Simulation summary

Crystal	Functional	Remark	Energy relative to fcc [meV per atom]
hcp Ni	GGA-PBE	doubtful: it includes the strain energy of another functional's geometry	28.34
hexagonal close-packed Pt	PET-OMat-S (machine-learned potential)	-	57.50